DFT results

Q: What does DFT (r2SCAN) give for hexagonal Y4GaN3 (P63/mmc)?
A: The density ρ is 5.64 g/cm³, the signed distance to the hull of all other phases (positive above) is 83 meV per atom, the cohesive energy is 5.79 eV/atom and the D(E_F) is 0.22 per eV per atom.

Task: estimate the DFT (r2SCAN) result for orthorhombic Cu2SiS3 (Cmc21).
Answer: density ρ 3.99 g/cm³, signed distance to the hull of all other phases (positive above) 8 meV per atom and cohesive energy 4.10 eV/atom
As measured, it has a density of 3.81 g/cm³ (high-temperature form).

Task: estimate the DFT (r2SCAN) result for La4Al6O15 (C2/c).
Answer: density ρ 4.71 g/cm³, signed distance to the hull of all other phases (positive above) 113 meV per atom and cohesive energy 6.64 eV/atom

Task: estimate the DFT (r2SCAN) result for orthorhombic TaW (Cmmm).
Answer: density ρ 18.05 g/cm³, signed distance to the hull of all other phases (positive above) 46 meV per atom, cohesive energy 8.02 eV/atom and D(E_F) 0.76 per eV per atom